Formula	Space group	System	Method	Remark	Result
rhombohedral ordered CdSe0.5Te0.5	R3m	antimony substitutional on cadmium (next to 3 Se and 1 Te), 1 in 14	DFT (PBE)	-	cell parameter a 4.567 Å; cell parameter along the c axis 22.18 Å; average of the 4 shortest interatomic distances from the doping site 2.966 Å; ΔV_atom/V_atom 1.427 %
orthorhombic lead chloride	-	(010) facet, 9.0 Å film	DFT (PBEsol)	-	γ_surf 0.15 J/m^2
Zn6SSe5	P3m1	P substituting for S, 1 in 4	DFT (PBEsol)	-	substitutional energy 2.18 eV
hollandite-type KIr4O8	I4/m	-	DFT (PBE)	doubtful	N(E) within ~0.4 eV of E_F 0.539 states/eV per atom